First-principles data

1. NiPb2 in #136: DFT-r2SCAN total magnetic moment per atom 0.00 μ_B/atom
2. Ni17BeGe6 in #129: DFT-r2SCAN total magnetic moment per atom 0.00 μ_B/atom